ωB97M-V on a saddle from the learned potential OrbMol-v2 predicts that the metathesis reaction IrF6 + SiH2Cl2 → IrClF5 + SiH2ClF in the gas phase (remark: not checked against measurements; DFT didn't confirm this saddle; strong spin-orbit coupling is left out) has a transition-state electronic energy relative to the separated reactants (quartet path, step 1 of 2) of 106.4 kJ/mol.
PW6B95-D3(BJ) on a saddle from the learned potential OrbMol-v2 gives the formation of RuOF3 and HF from RuOF4 and a free H atom via gas-phase abstraction (remark: not checked against measurements; DFT didn't confirm this saddle) a transition-state electronic energy relative to the separated reactants (doublet path) of 27.5 kJ/mol.
r²SCAN-D4 on a saddle from the learned potential OrbMol-v2 predicts that the gas-phase conversion of TaBr5 to Ta(SiH3)Br4 via silylation by Si2H6 with release of SiH3Br (remark: not checked against measurements; DFT didn't confirm this saddle) has a transition-state electronic energy relative to the separated reactants (singlet path) of 116.7 kJ/mol.
ωB97M-V on a saddle from the learned potential OrbMol-v2 gives the gas-phase ligand exchange Rh(hfac)(CO)2 + Al(CH3)3 → Rh(CH3)(CO)2 + Al(hfac)(CH3)2 (hfac: hexafluoroacetylacetonate) (remark: not checked against measurements; DFT didn't confirm this saddle) a transition-state electronic energy relative to the separated reactants (singlet path, step 2 of 2) of -77.3 kJ/mol.
PBE0-D3(BJ) on a saddle from the learned potential OrbMol-v2 gives the gas-phase oxidative addition of HCl to Pt(CH3)2 to form PtH(CH3)2Cl (remark: not checked against measurements; DFT didn't confirm this saddle) a transition-state electronic energy relative to the separated reactants (singlet path, step 2 of 2) of -50.2 kJ/mol.
ωB97M-V on a saddle from the learned potential OrbMol-v2 gives the gas-phase addition RuO4 + Si2H6 → RuO2(SiH3O)2 (remark: not checked against measurements; DFT didn't confirm this saddle) a transition-state electronic energy relative to the separated reactants (singlet path) of 72.4 kJ/mol.
PW6B95-D3(BJ) on a saddle from the learned potential OrbMol-v2 gives the gas-phase oxidative addition Ru(tmm)(CO)2 + HI → RuH(tmm)I(CO)2 (tmm: trimethylenemethane) (remark: not checked against measurements; DFT didn't confirm this saddle) a transition-state electronic energy relative to the separated reactants (triplet path) of 112.6 kJ/mol.
PW6B95-D3(BJ) on a saddle from the learned potential OrbMol-v2 gives the gas-phase conversion of MoBr4 to Mo(SiH3)Br3 via silylation by Si2H6 with release of SiH3Br (remark: not checked against measurements; DFT didn't confirm this saddle) a transition-state electronic energy relative to the separated reactants (triplet path) of 69.5 kJ/mol.
PBE0-D3(BJ) on a saddle from the learned potential OrbMol-v2 gives the gas-phase insertion reaction of SiH2 with Si2H6 giving Si3H8 (remark: not checked against measurements; DFT didn't confirm this saddle) a transition-state electronic energy relative to the separated reactants (singlet path) of -89.3 kJ/mol.
PBE0-D3(BJ) on a saddle from the learned potential OrbMol-v2 predicts that the gas-phase insertion reaction of SiCl2 with Zn(CH3)2 giving Zn(SiCl2CH3)(CH3) (remark: not checked against measurements; DFT didn't confirm this saddle) has a transition-state electronic energy relative to the separated reactants (singlet path) of -33.1 kJ/mol.
PBE0-D3(BJ) on a saddle from the learned potential OrbMol-v2 gives the homogeneous gas reaction Al(CH3)2Cl + SiH3 → Al(CH3)2 + SiH3Cl (abstraction route) (remark: not checked against measurements; DFT didn't confirm this saddle) a transition-state electronic energy relative to the separated reactants (doublet path) of 24.9 kJ/mol.
PBE0-D3(BJ) on a saddle from the learned potential OrbMol-v2 gives the metathesis reaction IrF6 + BH3 → IrHF5 + BH2F in the gas phase (remark: not checked against measurements; DFT didn't confirm this saddle; strong spin-orbit coupling is left out) a transition-state electronic energy relative to the separated reactants (quartet path, step 1 of 2) of -10.3 kJ/mol.